When chalcopyrite copper indium sulfide (biaxial ε∥ = +3%, (001) plane) is calculated with r²SCAN+D3(BJ)-ATM, the ΔE vs. the undeformed cell is 8.038 meV per atom and the average in-plane stress (tensile positive) is 2.007 GPa. When BaAl2O4 (barium aluminate) (space group C2, #5) (-3.6% axial strain in the [001] direction) is calculated with PBEsol, the ΔE vs. the undeformed cell is 6.410 meV per atom and the uniaxial stress (+ tensile, − compressive) is -3.745 GPa. We ran SevenNet-l3i5+D3(BJ) (machine-learned potential) on Zn6S3Se2Te (space group P3m1, #156) (biaxial ε∥ = +1.5%, (0001) plane) and found that its ΔE vs. the undeformed cell is 3.357 meV per atom and its average in-plane stress (tensile positive) is 1.597 GPa. We ran PBEsol on PtS (platinum(II) sulfide) (space group P42/m, #84) (biaxial ε∥ = +0.75%, (001) plane) and found that its ΔE vs. the undeformed cell is 1.453 meV per atom and its average in-plane stress (tensile positive) is 1.831 GPa.